First-principles data

Task: estimate the r2SCAN result for substitutional Bi on the Se site (BiSe) in cubic ordered ZnSe0.25S0.75 [P-43m] (ordered alloy) (remark: this charge state isn't settled).
Answer: r_min(Bi–S), charge state q = +5 2.56 Å, displacement of Bi from the lattice site in charge state +5 1.81 Å, r_min(Bi–Zn), charge state q = +2 2.84 Å and displacement of Bi from the lattice site in charge state +2 0.02 Å